formula & symmetry & case & functional & remark & result \\
\hline
W & Im-3m & Pd migration by the vacancy mechanism, path: the lowest for long-range travel, on W's site, paired with a vacancy of W & RPBE & - & migration barrier 1.64 eV \\
Si vacancy near the pseudomorphic Si0.5Ge0.5/Si(001) interface & - & 2.0 Å into the Si from interface 1, at a site bonded to 4 Si & HSE06 & one site in one model; a nearby site is lower; a lower state of another sort isn't counted; this method missed its lab check & transition level above valence band of Si0.5Ge0.5 (0/-1) 0.27 eV; transition level below conduction band of Si0.5Ge0.5 (0/-1) 0.46 eV; transition level above valence band of Si (0/-1) 0.78 eV; transition level below conduction band of Si (0/-1) 0.34 eV; transition level above valence band of Si0.5Ge0.5 (-1/-2) 0.34 eV; transition level below conduction band of Si0.5Ge0.5 (-1/-2) 0.40 eV \\